PBEsol predicts that orthorhombic Ta6V2Au in Immm has an electronic density of states near the Fermi level (within about 0.2 eV) of 0.881 states/eV per atom, an arithmetic mean of the Voigt and Reuss shear moduli of 68.27 GPa, a VRH Young's modulus of 184.7 GPa, a VRH Poisson's ratio of 0.353, a speed of sound (longitudinal, polycrystalline) of 4.418 km s⁻¹ and a transverse sound velocity v_t of the polycrystalline aggregate of 2.107 km s⁻¹.

MS0 gives rhombohedral Mg4Rh2PtAu in R-3m (+1% biaxial strain in (0001), no Poisson relaxation) an electronic density of states near the Fermi level (within about 0.2 eV) of 0.150 states/eV per atom.

r2SCAN predicts that NiAs-type PtSn in P63/mmc has an electronic density of states near the Fermi level (within about 0.2 eV) of 0.350 states/eV per atom and a Fermi velocity averaged over the Fermi surface of 10.15 10⁵ m/s.

PBEsol gives orthorhombic Co2Pd6Ni in Fmmm (-0.75% biaxial strain parallel to (001)) an electronic density of states near the Fermi level (within about 0.2 eV) of 1.034 states/eV per atom, a spin polarization near the Fermi level of -65.86 %, a maximum atom-resolved spin moment of 2.018 Bohr magnetons, a strain energy of 1.215 meV atom⁻¹ and an average of the two in-plane principal stresses (tension taken as positive) of -2.000 GPa.